Computed values

With HSE06@PBE, we obtain for the (1 0 0) surface plane of GeZrO4 (space group Cmmm) (13.1 Å film) a calculated band gap of 2.81 eV.

Calculations on a neutral Al-site vacancy in Hf5Al2C3 (space group R-3m) (30-atom cell, from the pure elements) with PET-OMAD-S (machine-learned potential) yield a formation energy of 2.26 eV.

Calculations on GaBAl6N8 (space group Cm) with RPBE+D3 (remark: doubtful: it includes the strain energy of another functional's geometry) yield a formation energy of -1.05 eV per atom.

Calculations on a 2D sheet of ordered GaSe0.5S0.5 (space group R3m) (3 layers) with HSE06@PBE yield a calculated smallest direct gap of 2.008 eV.